Relaxed structures from a DFT study of these cases:
- H2 adsorbed on TiN(111), with a full layer of O in the places of the next N, and H on one O in three, carrying the product of O-H* + MoCp2H2 → O-MoH(C5H5)2* + H2
- the reaction MoH(C5H5)2* + H2 → MoH2(C5H5)2* + H* (with that H on an atom that held the fragment) on TiN(111), with a full layer of O in the places of the next N, and H on one O in three, carrying the product of O-H* + MoCp2H2 → O-MoH(C5H5)2* + H2
- the reaction MoH(C5H5)2* + H2 → MoH2(C5H5)* + CpH on TiN(111), with a full layer of O in the places of the next N, and H on one O in three, carrying the product of O-H* + MoCp2H2 → O-MoH(C5H5)2* + H2

They can include metastable forms and reference structures, such as a clean host or a free molecule. Learned potentials proposed many of the starting structures, and made any amorphous part.

A slab (C10H14MoN36O24Ti48), relaxed in r2SCAN+rVV10 with the first 48 atoms held:
133
Lattice="10.3475 0 0 -5.1737 8.9612 0 0 0 30" pbc="T T F"
O 1.725 0 6
O 6.898 0 6
O -0.862 1.494 6
O 4.311 1.494 6
O 1.725 2.987 6
O 6.898 2.987 6
O -0.862 4.481 6
O 4.311 4.481 6
O -3.449 5.974 6
O 1.725 5.974 6
O -0.862 7.468 6
O 4.312 7.468 6
Ti 3.449 0 6.95
Ti 8.623 0 6.95
Ti 0.862 1.494 6.95
Ti 6.036 1.494 6.95
Ti -1.725 2.987 6.95
Ti 3.449 2.987 6.95
Ti 0.862 4.481 6.95
Ti 6.036 4.481 6.95
Ti -1.725 5.974 6.95
Ti 3.449 5.974 6.95
Ti -4.311 7.468 6.95
Ti 0.862 7.468 6.95
N 0 0 8.169
N 5.174 0 8.169
N 2.587 1.494 8.169
N 7.761 1.494 8.169
N 0 2.987 8.169
N 5.174 2.987 8.169
N -2.587 4.481 8.169
N 2.587 4.481 8.169
N 0 5.974 8.169
N 5.174 5.974 8.169
N -2.587 7.468 8.169
N 2.587 7.468 8.169
Ti 1.725 0 9.389
Ti 6.898 0 9.389
Ti -0.862 1.494 9.389
Ti 4.311 1.494 9.389
Ti 1.725 2.987 9.389
Ti 6.898 2.987 9.389
Ti -0.862 4.481 9.389
Ti 4.311 4.481 9.389
Ti -3.449 5.974 9.389
Ti 1.725 5.974 9.389
Ti -0.862 7.468 9.389
Ti 4.312 7.468 9.389
N 3.448 -0.001 10.608
N 0.861 1.492 10.612
N 6.037 1.499 10.611
N -1.718 2.983 10.617
N 3.455 2.989 10.61
N 0.858 4.476 10.615
N 6.038 4.482 10.613
N -1.725 5.974 10.61
N 3.441 5.977 10.618
N 0.861 7.466 10.611
N 6.035 7.466 10.609
N 3.445 8.955 10.615
Ti 5.178 0.003 11.83
Ti 2.584 1.504 11.817
Ti 7.754 1.487 11.845
Ti 5.18 2.998 11.844
Ti -2.579 4.471 11.826
Ti 2.583 4.465 11.847
Ti 0.002 5.969 11.84
Ti 5.161 5.975 11.827
Ti -2.59 7.468 11.846
Ti 2.567 7.471 11.846
Ti 5.168 8.96 11.835
Ti 0.016 2.973 11.853
N 4.313 1.497 13.047
N -0.866 7.445 13.038
N -3.459 8.951 13.044
N -0.854 1.506 13.07
N 1.708 2.991 13.072
N 6.885 2.99 13.068
N -0.863 4.481 13.079
N 4.322 4.473 13.06
N -3.45 5.978 13.062
N 1.728 5.988 13.077
N 4.313 7.469 13.074
N 1.735 8.946 13.072
Ti 0.888 1.441 14.225
Ti 6.074 1.435 14.237
Ti 3.401 3.006 14.204
Ti 3.484 5.905 14.244
Ti -1.708 8.924 14.192
Ti 8.67 0.065 14.254
Ti 8.547 2.996 14.257
Ti 6.077 4.546 14.265
Ti 0.893 4.553 14.27
Ti -1.727 5.977 14.308
Ti 0.775 7.494 14.252
Ti 6.031 7.466 14.323
O 5.107 0.063 15.322
O 7.758 1.489 15.262
O 5.184 2.994 15.344
O -2.582 4.488 15.263
O 2.588 4.469 15.264
O -0.01 5.981 15.274
O 5.169 5.984 15.262
O -2.599 7.487 15.266
O -5.168 8.951 15.265
O 2.69 1.451 15.391
O -0.007 2.977 15.386
O 2.58 7.466 15.388
H 5.049 2.808 16.305
H 2.615 7.422 16.349
H -0.015 2.882 16.354
H 1.987 2.81 17.035
Mo 3.461 0.787 17.128
H -0.734 7.035 17.109
H 0.124 0.811 17.383
H 4.349 2.163 17.514
C -0.922 7.815 17.83
H 6.176 0.023 17.871
C 1.836 2.2 17.927
C 0.566 1.482 18.108
C -0.002 8.839 18.234
H -3.062 7.487 18.398
C -2.143 8.038 18.534
C 4.512 0.688 19.206
C 2.024 2.949 19.168
H 2.834 3.644 19.338
C 3.205 0.189 19.388
C 0.111 1.724 19.376
H 4.923 1.557 19.692
H 9.582 1.283 19.832
H 2.438 0.637 20
C 1.006 2.653 20.026
H 0.878 3.044 21.027

A slab (C5H10MoN36O24Ti48), relaxed in r2SCAN+rVV10 with the first 48 atoms held:
124
Lattice="10.3475 0 0 -5.1737 8.9612 0 0 0 30" pbc="T T F"
O 1.725 0 6
O 6.898 0 6
O -0.862 1.494 6
O 4.311 1.494 6
O 1.725 2.987 6
O 6.898 2.987 6
O -0.862 4.481 6
O 4.311 4.481 6
O -3.449 5.974 6
O 1.725 5.974 6
O -0.862 7.468 6
O 4.312 7.468 6
Ti 3.449 0 6.95
Ti 8.623 0 6.95
Ti 0.862 1.494 6.95
Ti 6.036 1.494 6.95
Ti -1.725 2.987 6.95
Ti 3.449 2.987 6.95
Ti 0.862 4.481 6.95
Ti 6.036 4.481 6.95
Ti -1.725 5.974 6.95
Ti 3.449 5.974 6.95
Ti -4.311 7.468 6.95
Ti 0.862 7.468 6.95
N 0 0 8.169
N 5.174 0 8.169
N 2.587 1.494 8.169
N 7.761 1.494 8.169
N 0 2.987 8.169
N 5.174 2.987 8.169
N -2.587 4.481 8.169
N 2.587 4.481 8.169
N 0 5.974 8.169
N 5.174 5.974 8.169
N -2.587 7.468 8.169
N 2.587 7.468 8.169
Ti 1.725 0 9.389
Ti 6.898 0 9.389
Ti -0.862 1.494 9.389
Ti 4.311 1.494 9.389
Ti 1.725 2.987 9.389
Ti 6.898 2.987 9.389
Ti -0.862 4.481 9.389
Ti 4.311 4.481 9.389
Ti -3.449 5.974 9.389
Ti 1.725 5.974 9.389
Ti -0.862 7.468 9.389
Ti 4.312 7.468 9.389
N 0.857 1.493 10.609
N 6.037 1.502 10.609
N -1.72 2.986 10.621
N 3.458 2.991 10.608
N 0.86 4.474 10.616
N 6.038 4.482 10.617
N -1.725 5.971 10.609
N 3.445 5.977 10.62
N 0.864 7.463 10.609
N 6.033 7.465 10.609
N -1.727 8.958 10.603
N 3.443 8.956 10.617
Ti 5.184 0.002 11.814
Ti 2.583 1.508 11.807
Ti 7.751 1.491 11.85
Ti -2.579 4.478 11.842
Ti 2.588 4.465 11.847
Ti 0.003 5.967 11.84
Ti 5.169 5.98 11.84
Ti -2.592 7.46 11.837
Ti 2.567 7.467 11.848
Ti 5.164 8.96 11.835
Ti 0.013 2.969 11.854
Ti 5.181 2.998 11.852
N 4.321 1.509 13.032
N -0.859 7.433 13.022
N -3.471 8.947 13.026
N -0.858 1.509 13.075
N 1.708 2.987 13.071
N 6.884 2.991 13.08
N -0.865 4.483 13.085
N 4.321 4.468 13.075
N -3.449 5.981 13.079
N 1.733 5.987 13.075
N 4.313 7.469 13.08
N 1.735 8.948 13.072
Ti -1.707 8.939 14.105
Ti 0.902 1.429 14.231
Ti 6.067 1.428 14.248
Ti 3.383 2.986 14.23
Ti 0.774 7.494 14.246
Ti 8.681 0.065 14.259
Ti 8.542 2.996 14.263
Ti 6.073 4.542 14.279
Ti 0.891 4.56 14.26
Ti 3.487 5.902 14.25
Ti -1.734 5.988 14.317
Ti -4.31 7.464 14.332
O 5.084 0.039 15.31
O 2.659 1.403 15.323
O 7.752 1.487 15.265
O -2.576 4.493 15.279
O 2.587 4.468 15.261
O -0.003 5.983 15.271
O 5.17 5.989 15.275
O -2.567 7.566 15.312
O -5.169 8.96 15.266
O 0.014 2.974 15.388
O 5.157 2.965 15.377
O 2.578 7.468 15.386
H 4.971 2.768 16.317
H 0.052 2.926 16.35
H 2.607 7.445 16.348
Mo 3.363 0.335 16.978
H -0.421 6.794 17.249
H 3.796 1.905 17.448
H 1.872 0.873 17.527
C -0.835 7.555 17.893
H 6.021 0.069 18.154
H -2.961 6.891 18.155
C -2.179 7.598 18.386
C -0.168 8.734 18.364
C 4.082 0.501 19.167
C -2.322 8.764 19.179
H 1.954 0.121 19.681
H 4.274 1.44 19.657
